{"compound": "Al2Ga2Au5", "space_group": "P-1", "method": "r2SCAN", "real part of the dielectric function at 633 nm": -12, "imaginary part of the dielectric constant at a wavelength of 633 nm": 25}
{"compound": "SnSr3S4", "space_group": "Pmm2", "method": "r2SCAN+rVV10", "m*h,∥c [m₀]": 0.17, "effective hole mass parallel to a [m₀]": 0.26, "b-axis hole effective mass [m₀]": 5.6}
{"compound": "Ga3Rh2RuZr3", "space_group": "P-62m", "method": "r2SCAN", "shortest Ru–Ga bond length [Å]": 2.60, "shortest Rh–Ga bond length [Å]": 2.67, "shortest Zr–Rh bond length [Å]": 2.79}
{"compound": "Ir6NiFe2", "space_group": "P4_2/mnm", "method": "r2SCAN", "Fe 3d PDOS at EF (states/eV/Fe atom)": 0.57, "Ni 3d PDOS at EF (states/eV/Ni atom)": 0.57, "Ir 5d PDOS at EF (states/eV/Ir atom)": 0.80}
{"compound": "ZrGeTeSe3", "space_group": "Cmc2_1", "method": "r2SCAN+rVV10", "CBM effective mass [m₀]": 0.50}
{"compound": "Ag3CeCl8", "space_group": "R-3m", "method": "r2SCAN+rVV10", "average Bader charge of Ag [e]": 0.72, "average Bader charge of Ce [e]": 2.20, "average Bader charge of Cl [e]": -0.54}
{"compound": "IrPdLi4O6", "space_group": "C2", "system": "iridium-193 Mössbauer spectra", "method": "r2SCAN", "isomer shift (IS) at the Ir site relative to Ir metal [mm/s]": -0.73}
{"compound": "NpP2O7", "space_group": "Pa-3", "method": "r2SCAN", "magnitude of the Np spin magnetic moment with spin-orbit coupling [Bohr magnetons]": 2.47, "total spin moment (SOC included) [μB per formula unit]": 2.87}
{"compound": "CrVO4-type TlPO4", "method": "r2SCAN", "electron density-of-states effective mass [m₀]": 0.34, "Nc at 300 K [cm^-3]": 4.9e+18, "energy difference between the first and second conduction bands [eV]": 2.99, "effective mass of holes [m₀]": 1.8, "hole density-of-states effective mass [m₀]": 1.8, "valence band effective density of states Nv at 300 K [cm^-3]": 5.9e+19}
{"compound": "In2Zn2Ba3", "space_group": "C2/m", "method": "r2SCAN", "volume per atom [A^3/atom]": 35}
{"compound": "CoAgF4", "space_group": "Cmmm", "method": "r2SCAN+U", "average on-site plus induced spin moment μs per Co [Bohr magnetons]": 4}
{"compound": "PdY4Se2S", "space_group": "P2/m", "method": "r2SCAN", "ΔHf [eV per atom]": -1.8}
{"compound": "Fe2NaKCl8", "space_group": "C2/m", "method": "r2SCAN+U+rVV10", "splitting between the top valence band and the next same-spin band [eV]": 0.00}
{"compound": "Cu2LiP2", "space_group": "I4/mmm", "method": "r2SCAN", "ηQ(P)": 0.00}
{"compound": "Al4Y5", "space_group": "P2_1/c", "method": "r2SCAN", "stiffness coefficient c46 [GPa]": -9.5}
{"compound": "EuY2F8", "space_group": "Cm", "method": "r2SCAN", "magnetization [T]": 0.56}
{"compound": "CrFe3", "space_group": "Immm", "method": "r2SCAN", "unscreened Drude ħω_p [eV]": 4.24, "smallest principal Drude plasma energy ħω_p [eV]": 3.72, "lowest plasmon energy [eV]": 7.16, "solar absorptance at zero transmittance [%]": 41, "visible light transmission (VLT) through a 10 nm film [%]": 17, "width of the hyperbolic frequency range [eV]": 0.00}
{"compound": "IrIn10S10", "space_group": "Pbam", "method": "r2SCAN+rVV10", "centroid of the occupied S 3p PDOS (EF = 0) [eV]": -3.03}
{"compound": "RhNi4Y2Ge3", "space_group": "P-4m2", "method": "r2SCAN", "per-atom electron population of the occupied Ge(4s) states": 1.4, "centroid of the occupied Ge 4s PDOS (EF = 0) [eV]": -9.41, "per-atom electron population of the occupied Ge(4p) states": 3.1, "centroid of the occupied Ge 4p PDOS (EF = 0) [eV]": -3.64}
{"compound": "SnAuCsSe3", "space_group": "C2/m", "method": "r2SCAN+rVV10", "average Bader charge of Cs [e]": 0.83, "average Bader charge of Au [e]": -0.11, "average Bader charge of Sn [e]": 1.26, "average Bader charge of Se [e]": -0.66}
{"compound": "BaMgCdAs2", "space_group": "P3m1", "method": "HSE06", "calculated VBM–CBM gap [eV]": 1.3}
{"compound": "UCl3·7H2O", "space_group": "P-1", "method": "r2SCAN+rVV10", "magnetization [T]": 0.13}
{"compound": "Pt2CoFe", "space_group": "Pmm2", "method": "r2SCAN", "DOS at the Fermi level (SOC included) [per eV per atom]": 0.47, "cohesive energy including spin-orbit coupling [eV per atom]": 5.12}
{"compound": "In5Ir2Hf4", "space_group": "P2/m", "method": "r2SCAN", "interband imaginary permittivity ε″ at 3 eV": 16, "interband imaginary permittivity ε″ at 5 eV": 12}
{"compound": "SnLaSr2Se5", "space_group": "Cmc2_1", "method": "r2SCAN+rVV10", "shortest Sn–Se bond length [Å]": 2.59, "shortest La–Se bond length [Å]": 2.92, "shortest Sr–Se bond length [Å]": 3.18}
{"compound": "CaSr2Te3", "space_group": "Immm", "method": "r2SCAN+rVV10", "electron density-of-states effective mass [m₀]": 0.90, "Nc at 300 K [cm^-3]": 2.1e+19, "energy difference between the first and second conduction bands [eV]": 0.46, "effective mass of holes [m₀]": 0.64, "hole density-of-states effective mass [m₀]": 1.1, "valence band effective density of states Nv at 300 K [cm^-3]": 2.9e+19}
{"compound": "AlCu2Sc8", "space_group": "C2/m", "method": "r2SCAN", "volume per atom [A^3/atom]": 21}
{"compound": "CsRb2SbI6", "space_group": "R3", "method": "r2SCAN+rVV10", "ΔHf [eV per atom]": -1.1}
{"compound": "K4Na2FeH3F12", "space_group": "P2", "method": "r2SCAN+U", "E_VBM − E_VBM(opposite spin) [eV]": 0.90, "energy of the other spin channel's band edge above the conduction band minimum [eV]": 2.93}
{"compound": "SrCaInN", "space_group": "Cmcm", "method": "r2SCAN", "ΔHf [eV per atom]": -0.8}
{"compound": "ScZr2Al", "space_group": "I4/mmm", "method": "r2SCAN", "Sc-site Vzz [×10²¹ V/m²]": -1.24, "ηQ(Sc)": 0.00, "unsigned quadrupole coupling constant (QCC) of Sc [MHz]": 6.62, "highest pure quadrupole resonance frequency of scandium [MHz]": 1.42, "Zr-site Vzz [×10²¹ V/m²]": 0.73, "ηQ(Zr)": 0.00}
{"compound": "Ca2AlRuO6", "space_group": "P4/mmm", "method": "r2SCAN", "splitting between the top valence band and the next same-spin band [eV]": 0.00}